{"formula": "3c-Fe7Se8", "xc": "r2SCAN meta-GGA", "electron effective mass [m₀]": 2.10}
{"formula": "SrY2PdO6", "sg": "#14", "xc": "r2SCAN meta-GGA", "electron effective mass [m₀]": 2.70}
{"formula": "magnesium orthotitanate", "sg": "#91", "xc": "r2SCAN meta-GGA", "electron effective mass [m₀]": 5.40}
{"formula": "C10H14O3S2", "sg": "#4", "xc": "r2SCAN+rVV10", "electron effective mass [m₀]": 5.90}
{"formula": "LiNiPaSe3", "sg": "#11", "xc": "r2SCAN meta-GGA", "electron effective mass [m₀]": 17.00}
{"formula": "ZrI2Cl", "sg": "Amm2", "xc": "r2SCAN+rVV10", "electron effective mass [m₀]": 1.50}
{"formula": "C9H11N3S2", "sg": "#2", "xc": "r2SCAN+rVV10", "electron effective mass [m₀]": 1.90}
{"formula": "C15H17BrN2O4", "sg": "#4", "xc": "r2SCAN+rVV10", "electron effective mass [m₀]": 7.90}
{"formula": "iron(III) niobate", "sg": "#12", "xc": "r2SCAN+U", "electron effective mass [m₀]": 3.90}
{"formula": "Ba2La2NiTe2O12", "sg": "#148", "xc": "r2SCAN+U", "electron effective mass [m₀]": 2.20}
{"formula": "Rb3PrTb2S6", "sg": "#12", "xc": "r2SCAN+rVV10", "electron effective mass [m₀]": 0.55}
{"formula": "BaBAsO5", "sg": "#152", "xc": "r2SCAN meta-GGA", "electron effective mass [m₀]": 0.55}
{"formula": "C14H12BNO8", "sg": "#2", "xc": "r2SCAN+rVV10", "electron effective mass [m₀]": 7.10}
{"formula": "Tl2VIBr5", "sg": "#44", "xc": "r2SCAN+U+rVV10", "electron effective mass [m₀]": 1.80}
{"formula": "yttrium gallium garnet", "sg": "#230", "xc": "r2SCAN meta-GGA", "electron effective mass [m₀]": 0.35}
{"formula": "KMn(SO4)2", "sg": "#2", "xc": "r2SCAN+U", "electron effective mass [m₀]": 10.00}
{"formula": "BaAgAs", "sg": "#194", "xc": "r2SCAN+rVV10", "electron effective mass [m₀]": 0.12}
{"formula": "Rb6Ge2O7", "sg": "#14", "xc": "r2SCAN meta-GGA", "electron effective mass [m₀]": 0.41}
{"formula": "Na3PrI6", "sg": "C2", "xc": "r2SCAN+rVV10", "electron effective mass [m₀]": 1.50}
{"formula": "AgCuZrTe3", "sg": "#12", "xc": "r2SCAN+rVV10", "electron effective mass [m₀]": 0.84}
{"formula": "CsCo2PdBr8", "sg": "#148", "xc": "r2SCAN+U+rVV10", "electron effective mass [m₀]": 6.60}
{"formula": "NaAg2CeCl8", "sg": "#10", "xc": "r2SCAN+rVV10", "electron effective mass [m₀]": 6.50}
{"formula": "Cs2Rb3TlF6", "sg": "#12", "xc": "r2SCAN meta-GGA", "electron effective mass [m₀]": 1.20}
{"formula": "HgInS", "sg": "#12", "xc": "r2SCAN+rVV10", "electron effective mass [m₀]": 0.41}